MgZn3Se3Te (Imm2) by PBEsol -> hole effective mass (harmonic mean over directions) 0.265 m0
strontium chromium fluoride SrCrF4 (I4/mcm, tetragonal), non-spin-polarized by PBEsol (remark: doubtful: it relaxed to a cell whose proportions differ from the given one's by over 8%) -> energy referenced to the state obtained from a ferromagnetic (FM) initial guess 3021 meV per Cr atom